Task: estimate the r2SCAN meta-GGA result for Ti4MnRu3 in P4/mmm (remark: the magnetic order is undecided).
Answer: maximum magnetic moment on an individual atom 2.63 μB, net magnetization 0.11 T, magnitude of the spin polarization at the Fermi level 23 % and energy of the lowest non-ferromagnetic order relative to the ferromagnetic state 0.0 meV per magnetic atom

Task: estimate the r2SCAN meta-GGA result for K2TlGdI6 in C2.
Answer: density ρ 4.08 g cm⁻³, decomposition energy (negative if stable) 10 meV/atom and cohesion energy 3.01 eV atom⁻¹

Task: estimate the r2SCAN meta-GGA result for Y2FeGe4 in Amm2.
Answer: magnetic moment per atom 0.00 Bohr magnetons per atom

Q: What does HSE06 hybrid DFT give for SrMgSi2 in Pnma?
A: The calculated electronic band gap is 0.00 eV.